Simulation summary

Q: What does r2SCAN-D4//ωB97X-D3(BJ) give for the gas-phase dissociative ionization e⁻ + GaCl2(NEt2) → GaCl2 + NEt2⁺ (rearranged) + 2 e⁻ (remark: not checked against measurements)?
A: The thermochemical threshold energy at 0 K is 8.13 eV.

Q: What does r2SCAN-D4//ωB97X-D3(BJ) give for the gas-phase dissociative ionization e⁻ + GaEtCl → GaEt + Cl⁺ + 2 e⁻ (remark: not checked against measurements)?
A: The thermochemical threshold energy at 0 K is 16.31 eV.

Task: estimate the CCSD(T)//ωB97X-D3(BJ) result for the gas-phase dissociative ionization e⁻ + VF4 → VF3 + F⁺ + 2 e⁻ (remark: not checked against measurements; some of this molecule's thresholds have a large triples correction; a structure keeps a stray imaginary mode).
Answer: thermochemical threshold energy at 0 K 22.01 eV

Q: What does ωB97M-V//ωB97X-D3(BJ) give for dissociative electron attachment to gas-phase ScOCl yielding Cl⁻ and ScO (remark: not checked against measurements)?
A: The thermochemical threshold energy at 0 K is 1.26 eV.

Q: What does CCSD(T)//ωB97X-D3(BJ) give for dissociative electron ionisation of an isolated CoH(CO)₂ molecule giving neutral Co(CO)₂, H⁺ and 2 outgoing electrons (remark: not checked against measurements)?
A: The thermochemical threshold energy at 0 K is 15.59 eV.

Task: estimate the CCSD(T)//ωB97X-D3(BJ) result for the gas-phase ion-pair formation e⁻ + SbH2(OiPr) → SbH2⁻ + OiPr⁺ (rearranged) + e⁻ (remark: not checked against measurements).
Answer: thermochemical threshold energy at 0 K 7.19 eV

Q: What does ωB97M-V//ωB97X-D3(BJ) give for SbH₂⁺ formation from gas-phase SbH₂I (e⁻ + SbH₂I → SbH₂⁺ + I + 2e⁻) (remark: not checked against measurements)?
A: The thermochemical threshold energy at 0 K is 10.63 eV.

Task: estimate the CCSD(T)//ωB97X-D3(BJ) result for the reaction IrClBr(g) + e⁻ → IrCl⁺(g) + Br⁻(g) + e⁻ (remark: not checked against measurements).
Answer: thermochemical threshold energy at 0 K 9.22 eV

Task: estimate the ωB97M-V//ωB97X-D3(BJ) result for the gas-phase dissociative ionization e⁻ + Re(O)Me → ReO⁺ + CH3 + 2 e⁻ (remark: not checked against measurements; a ground state's spin is unsure).
Answer: thermochemical threshold energy at 0 K 11.93 eV

Task: estimate the CCSD(T)//ωB97X-D3(BJ) result for dissociative electron attachment to gas-phase GeH₂(NH₂) yielding H⁻ and GeH(NH₂) (remark: not checked against measurements).
Answer: thermochemical threshold energy at 0 K 0.96 eV

Task: estimate the PBE0-D3(BJ)//ωB97X-D3(BJ) result for the gas-phase dissociative electron attachment e⁻ + HfCl3Br → HfCl2Br⁻ + Cl (remark: not checked against measurements).
Answer: thermochemical threshold energy at 0 K 3.97 eV

Q: What does B2GP-PLYP-D3(BJ)//ωB97X-D3(BJ) give for the gas-phase dissociative ionization e⁻ + Ir(acac)(C2H4) → Ir(acac)⁺ + C2H4 + 2 e⁻ (acac: acetylacetonato) (remark: not checked against measurements)?
A: The thermochemical threshold energy at 0 K is 9.52 eV.